- NbN (space group P-6m2), interstitial F, most stable site, F next to 3 Nb and 6 N, F taken from F2 gas: r2SCAN meta-GGA (remark: not checked against measurements) E$_{sol}$ (no ZPE) 0.41 eV, solution energy E$_{sol}$ including zero-point energy 0.49 eV
- Ti$_2$CN (space group I4$_1$/amd), interstitial chlorine atom (Cl$_{i}$), most stable site, Cl taken from Cl2 gas: PBEsol on rescaled r²SCAN geometries (remark: not checked against measurements; the lowest interstitial has a host atom off its site, which may take a high barrier to reach; in the undisturbed crystal it would dissolve less, bind to vacancies much more strongly and perhaps move faster; the small cell strains the interstitial, raising its energy) E$_{sol}$ (no ZPE) 5.99 eV, dissolution energy with r2SCAN zero-point correction 6.04 eV